r²SCAN+rVV10 run on InVTe2O8 (space group P21/c, monoclinic) finished: electron mass within layers = 6.3 m_e, electron density of states mass = 4.2 m_e, effective density of conduction states at 300 K = 2.2e+20 per cm³, distance to the next conduction band = 0.00 eV, hole mass = 7.3 m_e, hole mass within layers = 8.5 m_e
r²SCAN+rVV10 run on LiTl2CuS2 (lithium thallium copper sulfide) (space group Ibam, orthorhombic) finished: electron mass within layers = 0.30 m_e, electron density of states mass = 0.64 m_e, effective density of conduction states at 300 K = 1.3e+19 per cm³, distance to the next conduction band = 0.67 eV, hole mass = 0.67 m_e, hole mass within layers = 0.58 m_e
r²SCAN+rVV10 run on InRuF6 (space group C2/m) finished: electron mass within layers = 44 m_e, electron density of states mass = 19 m_e, effective density of conduction states at 300 K = 2.1e+21 per cm³, distance to the next conduction band of its spin = 0.96 eV, hole mass within layers = 47 m_e, hole density of states mass = 28 m_e
r²SCAN+rVV10 run on C8H6Cd2I4N4 (space group P21/c, monoclinic) finished: electron mass within layers = 11 m_e, electron density of states mass = 9.3 m_e, effective density of conduction states at 300 K = 7.2e+20 per cm³, distance to the next conduction band = 0.00 eV, hole mass = 4.3 m_e, hole mass within layers = 3.0 m_e
r²SCAN+rVV10 run on AuAsSe (space group P21/c, monoclinic) finished: electron mass within layers = 0.28 m_e, electron density of states mass = 0.55 m_e, effective density of conduction states at 300 K = 1e+19 per cm³, distance to the next conduction band = 0.34 eV, hole mass = 0.82 m_e, hole mass within layers = 0.79 m_e
r²SCAN+rVV10 run on ordered Sr0.5Ca0.5Br2 (space group P2/m, monoclinic) finished: electron mass within layers = 0.61 m_e, electron density of states mass = 0.90 m_e, effective density of conduction states at 300 K = 2.1e+19 per cm³, distance to the next conduction band = 0.16 eV, hole mass = 1.2 m_e, hole mass within layers = 2.0 m_e
r²SCAN+rVV10 run on UI3Cl (space group C2/m, monoclinic) finished: electron mass within layers = 2.9 m_e, electron density of states mass = 2.1 m_e, effective density of conduction states at 300 K = 7.9e+19 per cm³, distance to the next conduction band of its spin = 0.12 eV, distance to the conduction bottom of the other spin = 1.04 eV, hole mass = 11 m_e
r²SCAN+rVV10 run on NpHf2Se6 (space group C2/m) finished: electron mass within layers = 2.3 m_e, electron density of states mass = 7.8 m_e, effective density of conduction states at 300 K = 5.5e+20 per cm³, distance to the next conduction band of its spin = 0.01 eV, hole mass = 1.2 m_e, hole mass within layers = 2.7 m_e
r²SCAN+rVV10 run on LiSbBr4 (space group P2/m) finished: electron mass within layers = 0.42 m_e, electron density of states mass = 0.74 m_e, effective density of conduction states at 300 K = 1.6e+19 per cm³, distance to the next conduction band = 0.86 eV, hole mass = 0.94 m_e, hole mass within layers = 0.85 m_e
r²SCAN+rVV10 run on Sb2OF8 (space group C2/m, monoclinic) finished: electron mass within layers = 0.58 m_e, electron density of states mass = 0.76 m_e, effective density of conduction states at 300 K = 1.7e+19 per cm³, distance to the next conduction band = 2.62 eV, hole mass = 3.8 m_e, hole mass within layers = 2.5 m_e
r²SCAN+rVV10 run on Na2(NH3)H2 (space group Cm, monoclinic) finished: electron mass within layers = 1.5 m_e, electron density of states mass = 1.8 m_e, effective density of conduction states at 300 K = 6.2e+19 per cm³, distance to the next conduction band = 1.53 eV, hole mass = 1.6 m_e, hole mass within layers = 1.8 m_e
r²SCAN+rVV10 run on LaHP2O7·3H2O (space group Aea2, orthorhombic) finished: electron mass within layers = 12 m_e, electron density of states mass = 4.9 m_e, effective density of conduction states at 300 K = 2.7e+20 per cm³, distance to the next conduction band = 0.00 eV, hole mass = 2.8 m_e, hole mass within layers = 1.9 m_e
r²SCAN+rVV10 run on FeOCl-type ZrNCl finished: electron mass within layers = 0.38 m_e, electron density of states mass = 1.6 m_e, effective density of conduction states at 300 K = 4.9e+19 per cm³, distance to the next conduction band = 1.05 eV, hole mass = 0.76 m_e, hole mass within layers = 0.51 m_e
r²SCAN+rVV10 run on NiHfSnS3 (nickel hafnium tin sulfide) (space group Cmcm, orthorhombic) finished: electron mass within layers = 0.39 m_e, electron density of states mass = 1.2 m_e, effective density of conduction states at 300 K = 3.2e+19 per cm³, distance to the next conduction band = 0.12 eV, hole mass = 0.63 m_e, hole mass within layers = 0.69 m_e
r²SCAN+rVV10 run on Pt2SnS6 (space group C2/m) finished: electron mass within layers = 0.64 m_e, electron density of states mass = 1.2 m_e, effective density of conduction states at 300 K = 3.4e+19 per cm³, distance to the next conduction band = 0.24 eV, hole mass = 1.3 m_e, hole mass within layers = 2.4 m_e
r²SCAN+rVV10 run on CePdCl6 (cerium palladium chloride) (space group P-1, triclinic) finished: electron mass within layers = 4.5 m_e, electron density of states mass = 9.3 m_e, effective density of conduction states at 300 K = 7.1e+20 per cm³, distance to the next conduction band = 0.01 eV, hole mass = 5.5 m_e, hole mass within layers = 8.2 m_e
r²SCAN+rVV10 run on C8H7CoNO5 (space group P-1, triclinic) finished: electron mass within layers = 49 m_e, electron density of states mass = 19 m_e, effective density of conduction states at 300 K = 2.1e+21 per cm³, distance to the next conduction band of its spin = 0.34 eV, hole density of states mass = 21 m_e, effective density of valence states at 300 K = 2.4e+21 per cm³
r²SCAN+rVV10 run on C12H10CoN6O6 (space group P21/c) finished: electron mass within layers = 2.2 m_e, electron density of states mass = 3.4 m_e, effective density of conduction states at 300 K = 1.6e+20 per cm³, distance to the next conduction band of its spin = 0.00 eV, distance to the conduction bottom of the other spin = 0.40 eV, hole density of states mass = 18 m_e
r²SCAN+rVV10 run on C12H10Mn2N4O10 (space group P21/c, monoclinic) finished: electron mass within layers = 20 m_e, electron density of states mass = 11 m_e, effective density of conduction states at 300 K = 9.1e+20 per cm³, distance to the next conduction band of its spin = 0.00 eV, hole density of states mass = 24 m_e, effective density of valence states at 300 K = 3e+21 per cm³
r²SCAN+U+rVV10 run on CaMnBr4 (calcium manganese bromide) (space group C2/m, monoclinic) finished: electron mass within layers = 1.3 m_e, electron density of states mass = 5.4 m_e, effective density of conduction states at 300 K = 3.1e+20 per cm³, distance to the next conduction band of its spin = 0.30 eV, hole mass = 3.2 m_e, hole mass within layers = 2.5 m_e
r²SCAN+rVV10 run on TiTe5 (titanium telluride) (space group Cm, monoclinic) finished: electron mass within layers = 0.17 m_e, electron density of states mass = 0.35 m_e, effective density of conduction states at 300 K = 5.1e+18 per cm³, distance to the next conduction band = 0.54 eV, hole mass = 0.28 m_e, hole mass within layers = 0.19 m_e
r²SCAN+rVV10 run on GaSBr (space group Pmn21, orthorhombic) finished: electron mass within layers = 0.32 m_e, electron density of states mass = 0.38 m_e, effective density of conduction states at 300 K = 5.9e+18 per cm³, distance to the next conduction band = 0.36 eV, hole mass = 1.2 m_e, hole mass within layers = 0.83 m_e
r²SCAN+rVV10 run on CdIn2I2Cl2 (space group C2/m) finished: electron mass within layers = 0.71 m_e, electron density of states mass = 1.7 m_e, effective density of conduction states at 300 K = 5.7e+19 per cm³, distance to the next conduction band = 0.77 eV, hole mass = 1.4 m_e, hole mass within layers = 2.2 m_e
r²SCAN+rVV10 run on NaIrCl4 (sodium iridium chloride) (space group C2/m, monoclinic) finished: electron mass within layers = 1.2 m_e, electron density of states mass = 5.7 m_e, effective density of conduction states at 300 K = 3.4e+20 per cm³, distance to the next conduction band = 0.63 eV, hole mass = 2.9 m_e, hole mass within layers = 2.1 m_e
r²SCAN+U+rVV10 run on Cu2MnBr8 (space group P-1) finished: electron mass within layers = 2.6 m_e, electron density of states mass = 3.4 m_e, effective density of conduction states at 300 K = 1.6e+20 per cm³, distance to the next conduction band of its spin = 0.08 eV, hole mass = 2.7 m_e, hole mass within layers = 2.0 m_e
r²SCAN+rVV10 run on C8H6Cu2I2N2 (space group P21/c, monoclinic) finished: electron mass within layers = 13 m_e, electron density of states mass = 7.1 m_e, effective density of conduction states at 300 K = 4.7e+20 per cm³, distance to the next conduction band = 0.00 eV, hole mass = 5.6 m_e, hole mass within layers = 3.8 m_e
r²SCAN+rVV10 run on TlBiSnS3 (thallium bismuth tin sulfide) (space group P21/m, monoclinic) finished: electron mass within layers = 0.23 m_e, electron density of states mass = 0.36 m_e, effective density of conduction states at 300 K = 5.4e+18 per cm³, distance to the next conduction band = 0.31 eV, hole mass = 0.38 m_e, hole mass within layers = 0.29 m_e
r²SCAN+rVV10 run on Cu(OH)F (space group P21/c) finished: electron mass within layers = 3.8 m_e, electron density of states mass = 7.3 m_e, effective density of conduction states at 300 K = 4.9e+20 per cm³, distance to the next conduction band of its spin = 0.27 eV, hole mass = 7.4 m_e, hole mass within layers = 5.7 m_e
r²SCAN+rVV10 run on Hg3PaSe2Br6 (space group C2/m, monoclinic) finished: electron mass within layers = 25 m_e, electron density of states mass = 14 m_e, effective density of conduction states at 300 K = 1.3e+21 per cm³, distance to the next conduction band of its spin = 0.00 eV, hole mass = 5.1 m_e, hole mass within layers = 3.8 m_e
r²SCAN+U run on SrIn2UBr8 (space group P-1) finished: electron mass within layers = 42 m_e, electron density of states mass = 9.9 m_e, effective density of conduction states at 300 K = 7.9e+20 per cm³, distance to the next conduction band of its spin = 0.11 eV, distance to the conduction bottom of the other spin = 0.99 eV, hole mass = 4.3 m_e
r²SCAN+rVV10 run on MgCd2Cl6 (space group C2/m) finished: electron mass within layers = 0.41 m_e, electron density of states mass = 0.43 m_e, effective density of conduction states at 300 K = 7.1e+18 per cm³, distance to the next conduction band = 1.02 eV, hole mass = 2.1 m_e, hole mass within layers = 2.6 m_e
r²SCAN+rVV10 run on Ca2P2S6 (space group C2/m) finished: electron mass within layers = 0.52 m_e, electron density of states mass = 2.1 m_e, effective density of conduction states at 300 K = 7.5e+19 per cm³, distance to the next conduction band = 0.77 eV, hole mass = 2.6 m_e, hole mass within layers = 2.3 m_e